Simulation summary

trigonal ZrTaSe₂Te₂ (No. 164), Ta_{Te} (q = 0) center, 24-atom cell, from the pure elements; PET-OMAD-S (machine-learned potential) (remark: doubtful: it includes the strain energy of another functional's geometry); formation energy: 3.22 eV
ZrNiAl-type ScRuSi; PBEsol+DMFT; largest lasting moment of a d shell in the paramagnet: 0.037 μB; largest instantaneous moment of a d shell: 1.443 μB; mass enhancement of the quasiparticles: 1.055
TiCoAl2 (R-3m); HSE06 (remark: doubtful: it includes the strain energy of another functional's geometry); formation energy: -0.23 eV per atom
orthorhombic Cd₂OSe (No. 36); r²SCAN+D3(BJ)-ATM; calculated band gap: 0.00 eV
AgSbTe2 (P-3m1), neutral Te vacancy (next to 6 Sb), 36-atom cell, from the pure elements; optB88-vdW (remark: doubtful: it includes the strain energy of another functional's geometry); formation energy: -0.12 eV
Hf2ZrTiS8 (Pm); r²SCAN+D3(BJ); formation energy: -1.80 eV per atom
monoclinic InSbS (No. 12), 2D form, 2 layers; HSE06+D3; calculated smallest direct gap: 2.246 eV
tetragonal V-W compound V₃W₅ (110) surface (No. 123), 8.7 Å film; HISS; work function: 4.99 eV
orthorhombic Zr-Cu-Al compound ZrCuAl (No. 74), Hf_{Zr} center, 12.5% Hf; r2SCAN; lattice constant a: 5.110 Å; lattice constant b: 5.237 Å; lattice constant c: 7.228 Å; mean distance from the doped site to its 16 nearest neighbours: 3.047 Å; change in volume per atom: -0.339 %
tetragonal Ni-Al compound NiAl₂ (No. 139), Zn_{Al} center (10-fold site), 1 in 20; LDA; density of states within about 0.4 eV of the Fermi level: 0.397 states/eV per atom
tetragonal platinum germanide Pt₈Ge (100) surface (No. 139), 4.1 Å film; HSE06; calculated band gap: 0.00 eV
hexagonal W-Al compound WAl₅ (No. 182); AM05; density of states within about 0.4 eV of the Fermi level: 0.188 states/eV per atom